{"compound": "wurtzite CdS", "space_group": "P63mc", "method": "PBE0", "calculated least direct gap [eV]": 2.83, "experiment": "band gap = 2.42 eV (wurtzite, at Γ)"}